{"formula": "the gas-phase abstraction Nb((CH3)3CN)(N(CH3)2)3 + CH3 → Nb((CH3)3CN)(CH3NCH2)(N(CH3)2)2 + CH4", "xc": "ωB97X-D3(BJ)", "entropy of reaction at 298 K and 1 bar [J/(mol K)]": 16.4, "ZPE contribution to the enthalpy of reaction [kJ/mol]": 1.4}
{"formula": "gas-phase formation of MoO(SiHCl2)Cl2 and HCl from MoOCl3 and SiH2Cl2 by silylation", "xc": "ωB97X-D3(BJ)", "entropy of reaction at 298 K and 1 bar [J/(mol K)]": -22.1, "ZPE contribution to the enthalpy of reaction [kJ/mol]": -5.0}
{"formula": "homogeneous gas-phase protolytic reaction between NiCl2 and CH3CH2OH producing Ni(CH3CH2O)Cl and HCl", "xc": "ωB97X-D3(BJ)", "entropy of reaction at 298 K and 1 bar [J/(mol K)]": 1.9, "ZPE contribution to the enthalpy of reaction [kJ/mol]": -11.7}
{"formula": "vapor-phase conversion of InHF2 and SiH4 into InH2F and SiH3F by exchange of ligands", "xc": "ωB97X-D3(BJ)", "entropy of reaction at 298 K and 1 bar [J/(mol K)]": 7.5, "ZPE contribution to the enthalpy of reaction [kJ/mol]": 0.4}
{"formula": "homogeneous gas-phase protolytic reaction between WF6 and CH3CH2OH producing W(CH3CH2O)F5 and HF", "xc": "ωB97X-D3(BJ)", "entropy of reaction at 298 K and 1 bar [J/(mol K)]": 4.3, "ZPE contribution to the enthalpy of reaction [kJ/mol]": -6.1}
{"formula": "the gas-phase ligand exchange Ti(C2H5)Cl3 + Zn(C2H5)2 → Ti(C2H5)2Cl2 + Zn(C2H5)Cl", "xc": "ωB97X-D3(BJ)", "entropy of reaction at 298 K and 1 bar [J/(mol K)]": -5.5, "ZPE contribution to the enthalpy of reaction [kJ/mol]": -2.3}
{"formula": "homogeneous gas-phase protolytic reaction between GaF3 and CH3OH producing Ga(CH3O)F2 and HF", "xc": "ωB97X-D3(BJ)", "entropy of reaction at 298 K and 1 bar [J/(mol K)]": -3.1}
{"formula": "the gas-phase ligand exchange SiF4 + SiCl4 → SiClF3 + SiCl3F", "xc": "ωB97X-D3(BJ)", "entropy of reaction at 298 K and 1 bar [J/(mol K)]": 23.8, "ZPE contribution to the enthalpy of reaction [kJ/mol]": -0.2}